wurtzite GaN (space group P63mc), Ca on Ga's site next to Si on Ga's site, in its lowest form at each charge by r2SCAN (remark: not checked against measurements) → P_min (q = 0), lowest principal value of the elastic dipole tensor Pij (P > 0 for expansion) 2.8 eV, intermediate principal elastic dipole component, charge 0 (sign convention: positive = expansive) 6.4 eV, largest eigenvalue of the defect force-dipole tensor at charge 0 (positive when the defect expands the lattice) 10.5 eV